With ωB97X-D3(BJ), we obtain for the gas-phase ligand exchange Pt(CH3)3Cp + Al(CH3)3 → Pt(CH3)4 + Al(CH3)2Cp a r(Pt–C) for the bond formed in the first product of 2.10 Å, a Mayer bond order of the first product's new platinum–carbon bond of 0.80, a q_Pt (Hirshfeld, product 1) of 0.54 e, an Al–C internuclear separation for the new bond in the second-listed product of 2.26 Å, an Al–C Mayer bond order in the second product (new bond) of 1.88 and an Al Hirshfeld charge (product 2) of 0.50 e.
With ωB97X-D3(BJ), we obtain for the transition state of the gas-phase protolysis Pt(CH3)2(cod) + HN(CH3)2 → Pt(N(CH3)2)(CH3)(cod) + CH4 (singlet path; cod: 1,5-cyclooctadiene) a distance between the Pt and C atoms of the bond being broken of 2.48 Å, an order of the breaking platinum-carbon bond from Mayer analysis of 0.45, a distance between the H and N atoms of the bond being broken of 1.31 Å, an order of the breaking hydrogen-nitrogen bond from Mayer analysis of 0.36, a length of the forming Pt–N bond of 2.22 Å and a Mayer bond order between the bond-forming Pt and N atoms of 0.36.
Calculations on an intermediate of the gas-phase protolysis Pt(CH3)2CpCl + HCl → Pt(CH3)CpCl2 + CH4 (singlet, whose only reacting bonds are the old Pt-C and the new H-C) with ωB97X-D3(BJ) yield a Pt-C internuclear distance for the bond broken in going from reactants to products of 2.47 Å, a Pt-C Mayer bond order (bond broken by the reaction) of 0.38, a H-Cl internuclear distance for the bond broken in going from reactants to products of 2.35 Å, a H-Cl Mayer bond order (bond broken by the reaction) of 0.16, a r(Pt–Cl) for the bond made in the reaction of 3.49 Å and a Mayer bond order (MBO) of the Pt–Cl bond created during the reaction of 0.16.
Calculations on the gas-phase conversion of Pt(CH2CHCH2)2 to Pt(CH2CHCH2)Br via protonolysis by HBr with release of CH3CHCH2 with ωB97X-D3(BJ) yield a length of the reacting Pt–C bond in the first reactant of 2.11 Å, a BO_Mayer(Pt–C) of the reacting bond in reactant 1 of 1.77, a Pt partial charge in the first reactant (Hirshfeld scheme) of 0.27 e, a R_H–Br (reacting bond in reactant 2) of 1.42 Å and a Mayer bond order of the reacting H-Br bond in the second reactant of 0.99.
Calculations on the gas-phase protolysis PtH(CH3)2Cp + H2 → PtH2(CH3)Cp + CH4 with ωB97X-D3(BJ) yield a length of the reacting Pt–C bond in the first reactant of 2.05 Å, a BO_Mayer(Pt–C) of the reacting bond in reactant 1 of 0.91, a Pt partial charge in the first reactant (Hirshfeld scheme) of 0.42 e, a reacting H–H bond distance in reactant 2 of 0.76 Å and a MBO(H–H) for the reacting bond in the second reactant of 1.00.
Calculations on the gas-phase protolysis Pt(CH3)I(CO)2 + HI → PtI2(CO)2 + CH4 with ωB97X-D3(BJ) yield a length of the reacting Pt–C bond in the first reactant of 2.08 Å, a BO_Mayer(Pt–C) of the reacting bond in reactant 1 of 0.87, a Pt partial charge in the first reactant (Hirshfeld scheme) of 0.26 e, a R_H–I (reacting bond in reactant 2) of 1.61 Å and a Mayer bond order of the reacting H-I bond in the second reactant of 0.99.